An indium atom occupying an aluminum lattice site in CaAl₂Se₄ in No. 66 (sublattice concentration 1/12) was studied in r2SCAN, where its substitutional energy equals 1.11 eV.
A ruthenium atom occupying an iridium lattice site in TaIrSi in No. 216 (sublattice concentration 1/16) was studied in LDA (remark: doubtful: it includes the strain energy of another functional's geometry), where its substitutional energy equals 1.46 eV.
Within HSE06, a bromine atom occupying an oxygen lattice site (site 3 of 5) in K₂MgH₄Cr₂O₁₀ in No. 2 (sublattice concentration 1/20) (remark: doubtful: it includes the strain energy of another functional's geometry) is found to have a substitutional energy of 1.69 eV.
An aluminum atom occupying a gallium lattice site in Sr₃Ga₃Ge₂NbO₁₄ in No. 150 (sublattice concentration 1/6) was studied in r²SCAN+rVV10, where its substitutional energy equals -2.96 eV.